| Crystal | Symmetry | Case | experiment | Method | Result |
|---|---|---|---|---|---|
| AuBiOSe | #67 | constrained to the AuBiOS lattice | - | MACE-MPA-0 (machine-learned potential) | lowest optical phonon frequency at Γ (imaginary shown as negative) 22.90 1/cm |
| NbSe7TeW3 | #156 | - | - | r²SCAN+D3(BJ) | lowest optical phonon frequency at Γ (imaginary shown as negative) 15.05 1/cm |
| Co2Ge2Lu | #139 | +1.5% [001] uniaxial strain | - | DFT (PBEsol) | lowest optical phonon frequency at Γ (imaginary shown as negative) 103.9 1/cm |
| Ru5Ti | #65 | - | - | MACE-MPA-0 (machine-learned potential) | lowest optical phonon frequency at Γ (imaginary shown as negative) 70.10 1/cm |
| BrS2Sb2ScSe2 | #12 | +1% [010] uniaxial strain | - | r²SCAN+D3(BJ) | lowest optical phonon frequency at Γ (imaginary shown as negative) 44.67 1/cm |
| AgHfInPd | #216 | - | - | PET-OMAD-S (machine-learned potential) | lowest optical phonon frequency at Γ (imaginary shown as negative) 100.2 1/cm |
| AlCuIrPd | #216 | +0.5% [110] uniaxial strain | - | DFT (PBEsol) | lowest optical phonon frequency at Γ (imaginary shown as negative) 152.9 1/cm |
| ordered Rb2PtSTe0.5Se0.5 | #8 | - | - | r2SCAN meta-GGA | lowest optical phonon frequency at Γ (imaginary shown as negative) 45.59 1/cm |
| AgBiF4 | #141 | - | - | DFT (PBEsol) | lowest optical phonon frequency at Γ (imaginary shown as negative) 53.66 1/cm; ε∞ (isotropic average) 3.502; mean long-wavelength refractive index 1.871; Δn (ne − no) 0.028 |
| BaKO6V2 | #225 | - | - | DFT (PBEsol) | lowest optical phonon frequency at Γ (imaginary shown as negative) -147.1 1/cm |
| HfSn2Te6 | #12 | constrained to the Sn2TiTe6 lattice | - | rVV10 | lowest optical phonon frequency at Γ (imaginary shown as negative) 22.65 1/cm |
| magnesium metasilicate ilmenite | - | +4.5% [0001] uniaxial strain | unstrained MgSiO3 (enstatite, Pbca): thermal conductivity 4.34 W/(m K) (293 K), thermal conductivity 4.5 W/(m K) (298 K, average of literature measurements, mostly 20-35 C) | DFT (PBEsol) | lowest optical phonon frequency at Γ (imaginary shown as negative) 246.2 1/cm; average κL at 300 K 17.02 W/m·K; 300 K lattice thermal conductivity (LTC) transverse to the c axis 19.98 W/m·K; κph ∥ c at 300 K 11.12 W/m·K; Tr(κL)/3 at 300 K with zero isotopic mass variance 17.27 W/m·K |